Crystal, Symmetry, System, Theory, Remark, Result
Rh, Fm-3m, "cleavage through a sheet of interstitial H in the (111) plane, 15.99 H per nm² or 1 per primitive cell of the plane, neutral cell, cut between atomic planes 2.19 Å apart", PBEsol on rescaled r²SCAN geometries, -, "change in relaxed cleavage energy per hydrogen atom (energy of segregation from the crystal to the cleaved surface, negative means embrittlement) -0.72 eV; relative change in relaxed work of separation with respect to the pure crystal -38.1 %"
cubic Ir, Fm-3m, "decohesion at a (111) layer of interstitial hydrogen atoms, 5.21 H per nm² or 1 per 3 primitive cells of the plane, neutral cell, cut between atomic planes 2.22 Å apart", r2SCAN, -, "change in relaxed cleavage energy per hydrogen atom (energy of segregation from the crystal to the cleaved surface, negative means embrittlement) -1.62 eV; relative change in relaxed work of separation with respect to the pure crystal -26.8 %"
cubic CoSi2, Fm-3m, "decohesion at a (111) layer of interstitial hydrogen atoms, fluorite-type structure, 2.05 H per nm² or 1 per 4 primitive cells of the plane, neutral cell, cut between atomic planes 1.53 Å apart, with Si outermost on both sides", RPBE on rescaled r²SCAN geometries, not checked against measurements, "change in relaxed cleavage energy per hydrogen atom (energy of segregation from the crystal to the cleaved surface, negative means embrittlement) -1.22 eV; relative change in relaxed work of separation with respect to the pure crystal -14.8 %; ideal work of separation to form two relaxed surfaces 2.24 J/m^2"
cubic Fe, Im-3m, "decohesion at a (110) layer of interstitial hydrogen atoms, 4.55 H per nm² or 1 per 4 primitive cells of the plane, neutral cell, cut between atomic planes 1.97 Å apart", RPBE on rescaled PBEsol geometries, -, "change in relaxed cleavage energy per hydrogen atom (energy of segregation from the crystal to the cleaved surface, negative means embrittlement) -0.88 eV; relative change in relaxed work of separation with respect to the pure crystal -13.8 %"